crystal, symmetry, system, theory, remark, result
(100) Ba1 Ni3 P2 surface, C2/m, 19.8 Å film, DFT-HSE06, doubtful: it includes the strain energy of another functional's geometry, γ_surf 1.05 J m-2
Cu3AsS4, P-43m, "V substituting for As, 1 in 4", rev-vdW-DF2, doubtful: it includes the strain energy of another functional's geometry, ΔE_sub -2.52 eV
S8 Ta2 V1 W1, Pmm2, "Cl substituting for S (next to 1 Ta and 2 V), 1 in 16", DFT-PBEsol, -, "near-Fermi-level density of states (DOS, window half-width ≈ 0.4 eV) 0.509 states/eV per atom; spin polarization near the Fermi level -5.31 %; total spin moment m_s of the cell 1.053 μB; max. atomic spin moment m_s 0.492 μB"
cotunnite-type EuCl2, -, "neutral missing Cl atom (12-fold site), 24-atom cell, Eu-rich", DFT-PBEsol, -, formation enthalpy 0.39 eV
Ag1 Au1 Cl4, C2/c, "2D slab, 1 layer", r2SCAN+D3(BJ), doubtful, directionally averaged hole effective mass (harmonic mean) 2.098 m0
(0001) Pd1 Pt3 surface, P6_3/mmc, 4.6 Å film, DFT (LDA), doubtful: it includes the strain energy of another functional's geometry, γ_surf 1.82 J m-2
Sc4AsBi3, Cmmm, "neutral Bi vacancy (site 2 of 2), 32-atom cell", r2SCAN+SOC, -, "near-Fermi-level density of states (DOS, window half-width ≈ 0.4 eV) 0.317 states/eV per atom"
In2GeS, I-42d, "(110) surface, 6.3 Å film", DFT-PBEsol, -, ionization energy 4.68 eV
Mo1 Re1 S3 Te1, Pm, "Sb substituting for Mo (3-fold site), 1 in 4", PET-OMat-S (machine-learned potential), doubtful: it includes the strain energy of another functional's geometry, ΔE_sub 4.09 eV
As1 B6 P5, Cm, "neutral missing P atom (site 4 of 5), 24-atom cell", DFT-PBEsol, -, total spin moment m_s of the cell 1 μB; max. atomic spin moment m_s 0.125 μB
Cd1 Cu1 Ti4, Pmmn, -, DFT-r2SCAN, -, volume 16.7 A^3/atom
Ba1 Cu1 Pd1 Sb2, P4/nmm, -, DFT-PBEsol, -, ΔH_f -0.67 eV/atom
Ge2 Hf2 Ni1, C2/m, -, DFT-PBEsol, -, ΔH_f -0.77 eV/atom
(100) Ga1 Mg1 Ru1 surface, Amm2, 6.3 Å film, DFT-PBEsol, -, "near-Fermi-level density of states (DOS, window half-width ≈ 0.2 eV) 0.878 states/eV per atom"
InGaSSe, Pmn21, "neutral S vacancy, 32-atom cell, from the pure elements", SOGGA11, doubtful: it includes the strain energy of another functional's geometry, formation enthalpy 1.75 eV
(0001) Ag2 Al3 surface, R-3m, 10.8 Å film, DFT (LDA), doubtful: it includes the strain energy of another functional's geometry, γ_surf 1.29 J m-2
Cu1 In1 Se3 Sr1, P2_1/m, "neutral missing In atom, 24-atom cell", r2SCAN+D3(BJ), -, theoretical widest gap in the density of states around E_F 1.136 eV; theoretical HOMO-LUMO gap 0.000 eV
As1 Ba1 Tl1, P3m1, "Zn substituting for Tl, 1 in 9", r2SCAN+D3(BJ), doubtful: it includes the strain energy of another functional's geometry, ΔE_sub 0.70 eV
C4 Sc2 Zr3, C2/m, -, DFT (LDA), -, "near-Fermi-level density of states (DOS, window half-width ≈ 0.4 eV) 0.404 states/eV per atom"
(10-11) Al4 Co3 surface, R-3m, 10.2 Å film, r2SCAN+rVV10, -, work function φ 4.14 eV
(10-10) Cu2 Mg1 Sc1 surface, P6_3/mmc, 11.4 Å film, MS-B86bl, -, "near-Fermi-level density of states (DOS, window half-width ≈ 0.2 eV) 0.701 states/eV per atom"
GeSiN2O, Cc, "(010) surface, 11.3 Å film", DFT-PBEsol, -, conduction band minimum below the vacuum level 4.29 eV
Ag1 Al4 Ni3, P4/mmm, -, DFT-PBEsol, -, "near-Fermi-level density of states (DOS, window half-width ≈ 0.4 eV) 0.353 states/eV per atom"
Ga1 In9 Pb1 Sn1, Pmm2, -, PET-OMAD-S (machine-learned potential), doubtful: it relaxed to a cell whose proportions differ from the given one's by over 8%, bulk modulus 42 GPa
(11-20) ordered In0.75Al0.25Sb surface, P3m1, 6.8 Å film, DFT-HSE06, -, theoretical VBM–CBM gap 1.17 eV
Mg1 P2 Zn2, P-3m1, -, MACE-MPA-0 (machine-learned potential), without LO-TO splitting, highest Γ-point phonon frequency 279 1/cm
Mg2Ir2Al, Immm, -, SevenNet-0 (machine-learned potential), -, ΔH_f -0.47 eV/atom
ordered Ge0.5Si0.5O2, I4_1md, -, HSE06@PBE, -, theoretical VBM–CBM gap 4.99 eV
(001) Ir1 O4 Ta1 surface, C2/m, 12.7 Å film, OFR2, -, ionization energy 4.18 eV
HfSeTe, C2/m, "As substituting for Se, 1 in 12", rev-vdW-DF2, -, "near-Fermi-level density of states (DOS, window half-width ≈ 0.4 eV) 0.176 states/eV per atom"
(010) Mn3 Na1 O6 surface, C2/m, 12.6 Å film, HISS, -, conduction band minimum below the vacuum level 3.50 eV
Ga1 Hf1 Rh2, I4/mmm, "neutral missing Ga atom, 32-atom cell", DFT-PBEsol, -, "near-Fermi-level density of states (DOS, window half-width ≈ 0.4 eV) 0.346 states/eV per atom"